tetragonal Fe2 Ga1 U2 [P4/mbm]
functional: PBEsol
volume: 15.9 A^3/atom